DFT results

formula  space group  system  method  remark  total energy minus that of the run with ferromagnetic starting moments [meV per Ni atom]
NiTa2O6  P42/mnm  no spin  LDA  doubtful  466.7
CdNi2O4  Fd-3m  no spin  PBE+U  doubtful: it includes the strain energy of another functional's geometry  926.7
WNiO4  Cmmm  without spin polarization  r2SCAN  doubtful: it includes the strain energy of another functional's geometry  797.0
L10 AuNi  -  alternating spin-up and spin-down (110) planes  r²SCAN+rVV10  doubtful: it includes the strain energy of another functional's geometry  8.53
PdNi5  R32  no spin  PBEsol  doubtful: it includes the strain energy of another functional's geometry  71.58
NiBiO3  R3c  without spin polarization  LDA  -  3.30
Ni3Zn2O5  R-3m  without spin polarization  PBEsol+U  doubtful: it includes the strain energy of another functional's geometry  2005
Ni2ZnO4 spinel  -  alternating spin-up and spin-down (001) planes  revPBE  doubtful: it includes the strain energy of another functional's geometry  24.16